Calculated properties

binary-encounter-Bethe (BEB) theory on G0W0 levels//ωB97X-D3(BJ) predicts that gaseous PCl2(NHtBu) (name: (tert-butylamino)dichlorophosphine) (remark: not checked against measurements) has a total cross section for ionization by electron impact at 10 eV of 0.0557 Å², a total cross section for ionization by electron impact at 12 eV of 0.732 Å², a total cross section for ionization by electron impact at 15 eV of 3.28 Å², a total cross section for ionization by electron impact at 20 eV of 8.83 Å², a total cross section for ionization by electron impact at 30 eV of 16.7 Å² and a total cross section for ionization by electron impact at 50 eV of 23.0 Å².
binary-encounter-Bethe (BEB) theory on Hartree-Fock orbitals with an ωB97M-V threshold predicts that gaseous Pd(hfac) (name: (hexafluoroacetylacetonato)palladium) (remark: not checked against measurements; its ionization threshold is unsure) has a total cross section for ionization by electron impact at 10 eV of 0.0549 Å², a total cross section for ionization by electron impact at 12 eV of 0.450 Å² and a total cross section for ionization by electron impact at 15 eV of 1.40 Å².